Computed values

formula	system	method	remark	CTL (+3/+2) relative to the o-HfO2 VBM [eV]	CTL (+2/+1) relative to the o-HfO2 VBM [eV]	CTL (+1/0) relative to the o-HfO2 VBM [eV]
O vacancy with added H near the interface of orthorhombic HfO2(100) on amorphous SiO2	0.3 Å beyond interface 1, inside orthorhombic HfO2	HISS	one site in one model; a metastable level in HSE06; the passivant doesn't stay bonded at the defect; its depth differs with its charge; the same calculation in HSE06 missed its lab check	5.69	2.38	5.73